DFT results

HfO2/SiO2 doped with La on (001)-oriented Si, model's 10 Si atoms bonded to two O and two Si in the Si in a stack
functional: PBEsol on HSE06 geometries
remark: atoms' shifts narrowly missed their lab check; one small model of the interface; the frozen core made Si's shifts 12% too large in test molecules
mean initial-state ΔBE(Si 2p) relative to the Si interior average: 0.96 eV
minimum Si 2p binding energy shift without final-state screening, measured from the average line inside the silicon: 0.74 eV
highest Si 2p binding energy shift in the initial-state approximation, referenced to the average inside the silicon: 1.31 eV